Computed values

NbRu2Ag (space group Fm-3m, No. 225) was studied in DFT-LDA, where its V/N equals 14.9 Å3/atom.
Li2HfMoO6 (space group C2, No. 5) was studied in r²SCAN (remark: doubtful: it includes the strain energy of another functional's geometry), where its formation energy per atom equals -2.60 eV atom⁻¹.
Pt2CuAu (space group Fm-3m) was studied in WC, where its electronic density of states near the Fermi level (within about 0.2 eV) equals 0.898 states/eV per atom and its Fermi velocity averaged over the Fermi surface equals 3.277 10⁵ m/s.
Within MACE-MPA-0 (machine-learned potential), spinel Co3Se4 (space group Fd-3m) is found to have a lowest zone-center optical phonon frequency (negative if imaginary) of 91.60 cm⁻¹.